Simulation summary

Crystal & Case & Method & Remark & Result \\
\hline
Hf at the Σ19 (116)[1-10] symmetric tilt grain boundary in bcc Mo & one solute atom per 0.61 nm² & DFT-PBEsol & only its sign in r2SCAN was checked against measurements & Rice-Wang strengthening energy per solute atom (positive = strengthening, negative = embrittling), solute left at its as-cleaved site 0.71 eV \\
Co substituting for Ru at the coincidence interface of RuAl(110) with Ti-terminated TiN(111) & one solute atom per 1.64 nm², matched at 13:21 surface cells, rotated by 11.3°, TiN strained by 1.7% and -1.2% & DFT-PBEsol & the same calculation in r2SCAN missed its lab check; an idealized interface, with no sites tried inside the TiN; the conductor would break within itself first & Rice-Wang change in work of separation per solute atom, solute on the RuAl fracture surface (negative if embrittling) 0.21 eV \\
In at the coincidence interface of Ru(0001) with bcc Ta(110) & one solute atom per 0.76 nm², matched at 6:5 surface cells, rotated by 19.5°, Ta strained by 0.2% and -1.8% & DFT-PBEsol & the same calculation in r2SCAN missed its lab check; an idealized interface, with no sites tried inside the Ta; the conductor would break within itself first & solute-induced change in the work of separation per solute atom in the Rice-Wang model, solute on the Ru side after fracture (negative = embrittling) -2.04 eV \\
As substituting for Si at the coincidence interface of tetragonal MoSi2(110) with TiN(001) & one solute atom per 1.06 nm², matched at 6:12 surface cells, rotated by 1.7°, TiN strained by 2.7% and -3.8% & DFT-r2SCAN & this method missed its lab check; an idealized interface, with no sites tried inside the TiN & Rice-Wang change in work of separation per solute atom, solute on the MoSi2 fracture surface (negative if embrittling) -0.18 eV; change in work of separation per unit area, solute on the MoSi2 fracture surface -0.03 J m⁻² \\